First-principles data

Calculations on He trapped at a vacancy of Si in Mo3Si (Pm-3n) (He next to 2 Mo and 4 Si, one Mo atom moved from its own site to a site of Si, including the vacancy's formation, He taken from He gas, removed Si referred to the pure element) with r2SCAN meta-GGA (remark: not checked against measurements) yield a solution energy (without zero-point energy) of 6.10 eV and a solution energy (with zero-point energy) of 6.19 eV.
With optB86b-vdW on r2SCAN geometries, we obtain for interstitial Fe in Ta (P42/mnm) (remark: not checked against measurements) a solution energy (against bulk Fe) of 1.25 eV.
With RPBE on r2SCAN geometries, we obtain for vanadium-site niobium (Nb_V) in vanadium aluminium carbide (V2AlC) (P6_3/mmc) (remark: not checked against measurements) a solution energy (against bulk Nb and bulk V) of 0.26 eV.
With RPBE on r2SCAN geometries, we obtain for titanium-site osmium (Os_Ti) in AlTi2N (P6_3/mmc) (remark: not checked against measurements) a solution energy (against bulk Os and bulk Ti) of 2.68 eV.